Computed values

At the r2SCAN+rVV10 level, rhombohedral La<sub>3</sub>P<sub>2</sub> in R-3m shows a nearest neighbours (La–P) of 2.92 Å.

At the r²SCAN level, the (110) surface of monoclinic SbO(PO<sub>4</sub>) in C2/c (O-terminated, with P beneath) shows a surface energy of 1.0 J/m2.